* gas-phase reaction of RhCl(CO)2 with PH3 giving the oxidative-addition product RhH(PH2)Cl(CO)2: ωB97X-D3(BJ) (remark: a species has a lower, rearranged form; the bond is only partly broken in the product) product P-H distance for the bond that was broken 1.78 Å, BO_Mayer(P–H) of the broken bond in the product 0.41, length of the newly formed Rh–P bond in the product 2.32 Å, Mayer bond order of the new Rh-P bond in the product 0.85, length of the newly formed Rh–H bond in the product 1.59 Å, Mayer bond order of the new Rh-H bond in the product 0.60
* Cl loss from SiCl4* to give SiCl3* and Cl* on the Si-terminated (10-12) facet of NbSi2 already carrying 16.3 F adatoms per nm², 1.53 nm² of surface per periodic cell: harmonic transition-state theory on rev-vdW-DF2 (remark: this method missed its lab check on clean surfaces' barriers; the surface itself rearranges; the layer rearranges into a lower form than its reference; the layer has a lower arrangement that the search missed; the barrier may be too high, as the path starts above the reactants' lowest state; counts from the reactant's rearranged layer; the top may be too high, as its layer is in a higher form than the reactant's; may include a further rebuilding of the surface; may be too fast, as any rise to the separated fragments isn't counted) log₁₀ of the forward rate constant kf (s⁻¹) at 200 °C -24.3, log₁₀ of the forward rate constant kf (s⁻¹) at 300 °C -18.1, log₁₀ of the forward rate constant kf (s⁻¹) at 400 °C -13.7